loss of one H atom from adsorbed CH3N(CH2)NH2 to the Cu(111) surface, leaving CH2N(CH2)NH2* and H* / optB88-vdW//rev-vdW-DF2 (remark: the same calculation in rev-vdW-DF2 missed its lab check) / energy barrier for the surface reaction from the adsorbed initial state 1.00 eV
monoclinic HfO2 (P21/c), S on O's site next to Sr on Hf's site, charge +4, at a 3-fold site of O, C1 symmetry, atom: the defect's S, with 3 O, 3 Hf and 1 Sr as neighbours / DFT-r2SCAN / Einstein frequency along the stiffest axis (all other atoms fixed) 653 cm-1 / Einstein wavenumber along the intermediate principal axis (all other atoms fixed) 617 cm-1 / Einstein wavenumber along the softest principal axis (all other atoms fixed) 560 cm-1
orthorhombic Rh3Te2 (Cmcm), r2SCAN structure, axes a < c < b / DFT-r2SCAN / G/A (ballistic) across (001) 0.374 ×10¹⁵ S/m² / G/A (ballistic) across (100) 0.632 ×10¹⁵ S/m² / G/A (ballistic) across (010) 0.373 ×10¹⁵ S/m² / G/A (ballistic) across (110) 0.612 ×10¹⁵ S/m² / G/A (ballistic) across (101) 0.583 ×10¹⁵ S/m² / G/A (ballistic) across (011) 0.369 ×10¹⁵ S/m²
gaseous LuOCl, name: chlorooxolutetium / binary-encounter-Bethe (BEB) theory on Hartree-Fock orbitals with an ωB97M-V threshold (remark: not checked against measurements; Hartree-Fock's electronic state may differ from DFT's) / total electron-impact ionization cross section at the peak 9.47 Å² / electron energy E_max at peak ionization cross section 78 eV
the gas-phase reaction Al(CH3)2Cp → Al(CH3) + cyclo[CH(CH3)CHCHCHCH] / ωB97M(2)//PBE0-D3(BJ) (remark: the same calculation in ωB97M-V missed its lab check on main-group barriers) / activation enthalpy of an individual reaction step at 298 K 314.4 kJ/mol
amorphous multicomponent oxide with In, Ga and Zn cations in a mole ratio of 2:1:2, O atom (bonded to 2 In, 1 Ga and 1 Zn at 1.93 to 2.28 Å), defect-free, quenched sample 2 / HSE06 on r2SCAN geometries (remark: such values missed their lab check; a learned potential made the glass; the sign means little, as η is near 1) / ¹⁷O QCC (C_Q) -2.42 MHz
amorphous InGaZnO4, Zn atom (bonded to 4 O; 3.25 Å from the defect) at an O vacancy holding one H (charge +1; as H on metal; the missing O was bonded to 1 Ga and 2 Zn; nearest metals Ga at 1.7 Å, Zn at 2.2 Å, Zn at 2.3 Å, Ga at 3.2 Å and Ga at 3.4 Å) / HSE06 on r2SCAN geometries (remark: such values missed their lab check; a learned potential made the glass) / nuclear quadrupole coupling constant C_Q of ⁶⁷Zn 17.7 MHz
t-HfO2:Ba (P42/nmc) with 6.25% Ba on the cation sublattice and 3.12% charge-compensating V_O on the O sublattice, stress-free, one quasi-random Hf30Ba2O62 cell / DFT-r2SCAN (remark: the same calculation in r2SCAN+rVV10 missed its lab check; the tetragonal cell is distorted, and is tetragonal only on average) / εr^S (static, mean) 27.3 / minimum principal static dielectric constant (clamped, constant strain) 22.6 / middle eigenvalue of the static dielectric tensor at fixed strain 27.8 / greatest principal value of the static relative permittivity tensor at zero strain change 31.4
amorphous multicomponent oxide with In, Ga and Zn cations in a mole ratio of 2:3:1, Zn atom (bonded to 4 O; 3.88 Å from the defect) at interstitial H (charge -1; as H on metal; nearest metals Ga at 1.5 Å, Ga at 1.9 Å, Ga at 3.1 Å, Ga at 3.6 Å and In at 3.8 Å) / HSE06 on r2SCAN geometries (remark: such values missed their lab check; a learned potential made the glass; usually not the lowest form at this charge; includes a lasting rearrangement of the glass) / nuclear quadrupole coupling constant C_Q of ⁶⁷Zn 24.0 MHz
bare CoSi2(111), ending in a Si-Co-Si trilayer, C atom (bonded to 3 H and C; one of 2 alike) of intact adsorbed acetone, coverage 0.91 per nm² / RPBE ΔSCF on r2SCAN+rVV10 geometries (remark: its lab check passed, but had no case like this; a bond of the surface opens) / binding energy Eb of the carbon 1s level with respect to the Fermi energy after calibration to one experimental line 284.24 eV
the gas-phase dissociative electron attachment e⁻ + BCl2(NEt2) → BCl2⁻ + NEt2 / B2GP-PLYP-D3(BJ)//ωB97X-D3(BJ) (remark: not checked against measurements) / 0 K thermochemical limit for the reaction 4.12 eV
aluminum oxide (Al2O3), struck Al lattice atom, corundum structure, bonded to 6 O, 190-atom cell at 0 K, kicked about 3° off the line of one of its bonds, towards that neighbour, 3° from pointing at a bonded neighbour, 115° from the c axis, on a line that passes 0.1 Å from the O atom 1.9 Å ahead, one trajectory after a recoil of 39.1 eV / HSE06 on r2SCAN geometries (remark: not checked against measurements) / stored defect energy after relaxation 11.25 eV
Pca2₁ HfO2 with 6.25% Ce on the cation sites, (001) film at +2% biaxial strain, one quasi-random Hf30Ce2O64 cell, uniform polarization reversal with the polar and spacer layers swapping roles / DFT-PBEsol (remark: not checked against measurements) / ferroelectric switching barrier 16.0 meV per formula unit / ΔE(reversed − initial), same dopant site occupancy 0.0 meV per formula unit / spontaneous polarization Ps (half the switched charge along c) 44.7 μC cm⁻²
orthorhombic nickel monosilicide (NiSi) (Pnma), off-center N on the Si site / DFT-r2SCAN / relaxation volume in a 192-site supercell -2.3 Å³ / minimum interatomic distance between the defect atom and Si 1.87 Å / off-center displacement of the N defect atom 0.76 Å / Bader charge of the N defect atom -1.75 e
an O vacancy with added N near the interface of amorphous Al2O3 on amorphous InGaZnO4, 1.5 Å into the amorphous InGaZnO4 from interface 1 / TASK (remark: one site in one model; the glass itself may hold the carrier; a nearby site is lower; a lower state of another sort isn't counted; the same calculation in HSE06 missed its lab check) / E(+3/+2) − EV, with EV of amorphous InGaZnO4 0.91 eV
Hf0.5Zr0.5O2 in the polar orthorhombic Pca2_1 structure with Gd replacing 3.12% and Ga replacing 3.12% of the cations, charge-balanced by vacancies on 1.56% of the O sites, stress-free, one quasi-random Hf15Zr15GdGaO63 cell / DFT (LDA) (remark: not checked against measurements) / lattice constant a 5.191 Å / b lattice parameter 5.007 Å / c-axis length 5.030 Å